{"formula": "Ca3Al2P4(10-1) surface", "sg": "C2/c", "xc": "r2SCAN", "surface energy [J/m²]": 0.65}
{"formula": "BaTa2O6", "sg": "Fm-3m", "xc": "HSE06", "calculated least direct gap [eV]": 3.43, "experiment": "BaTa2O6 (tetragonal, P4/mbm): band gap 3.8 eV"}
{"formula": "ZnBe2Te3", "sg": "Imm2", "case": "temperature: 300", "xc": "r2SCAN+rVV10", "lattice thermal conductivity in its best direction at 300 K by the Boltzmann equation in r2SCAN [W/(m K)]": 25.44, "mean lattice thermal conductivity with one isotope of each element at 300 K by the Boltzmann equation in r2SCAN [W/(m K)]": 23.87, "share of the heat-carrying phonons' scattering that is by four-phonon collisions at 300 K by the Boltzmann equation in r2SCAN [%]": 8.0, "free path beyond which half of the heat is carried at 300 K by the Boltzmann equation in r2SCAN [nm]": 164.2, "lattice thermal conductivity along a at 300 K by the Boltzmann equation in r2SCAN [W/(m K)]": 19.02, "lattice thermal conductivity along b at 300 K by the Boltzmann equation in r2SCAN [W/(m K)]": 25.44}
{"formula": "ScCrO3", "sg": "R3c", "case": "double counting: following, bands: r2scan, kelvin: 600, wavelength: 633", "xc": "r2SCAN+DMFT at 600 K with no U on the anions", "gap of the paramagnet in DMFT's optics [eV]": 2.5, "reflectance at 633 nm by DMFT [%]": 17, "absorption coefficient at 633 nm by DMFT [per μm]": 0.0, "photon energy at which an insulator's absorption reaches 5 per μm by DMFT [eV]": 2.6, "solar absorptance of an insulator's 200 nm film by DMFT [%]": 15}
{"formula": "Ag2In2Te3S", "sg": "C2", "case": "temperature: 600, bands: hse06, carriers: electrons, doping: 19", "xc": "phonons at Γ and the response to a field (r2SCAN+rVV10)", "static permittivity, as AMSET was given it": 11.9, "polar phonon's effective energy [meV]": 20}
{"formula": "Zr2GeTe", "sg": "R3m", "xc": "r2SCAN+rVV10", "energy of formation [eV per atom]": -0.99}
{"formula": "Ru3Rh", "sg": "P63/mmc", "xc": "r2SCAN", "shear modulus [GPa]": 177, "Young's modulus [GPa]": 450}
{"formula": "Mg4CdS5", "sg": "I-4m2", "xc": "r2SCAN", "shear modulus [GPa]": 20, "Young's modulus [GPa]": 54}
{"formula": "CdInAsS", "sg": "P3m1", "xc": "r2SCAN+rVV10", "net moment [μB per atom]": 0.00}
{"formula": "Ti3Nb2C4", "sg": "C2/m", "xc": "Meep, on r2SCAN", "wire-grid extinction ratio at 365 nm [dB]": 32.3, "wire-grid transmittance at 365 nm [%]": 65}
{"formula": "BaAg2SiSe4", "sg": "I222", "xc": "HSE06", "calculated least direct gap [eV]": 1.53}
{"formula": "CuNbO3F", "sg": "P-1", "xc": "r2SCAN+U", "density [g/cm³]": 4.95, "energy above competing phases [meV/atom]": 13}